KBrF6 (space group R-3m) by DFT-PBEsol -> formation energy from the elements -1.60 eV atom⁻¹
Pb<sub>5</sub>CdSn<sub>2</sub>Te<sub>8</sub> (space group Cm, #8) by N12 -> formation energy from the elements -0.28 eV atom⁻¹